First-principles data

According to hybrid DFT (HSE06), BaBiPuO6 [P-31c] has a calculated band gap of 2.89 eV.
At the hybrid DFT (HSE06) level, LiPa5Se8 [I-4] shows a calculated band gap of 0.00 eV.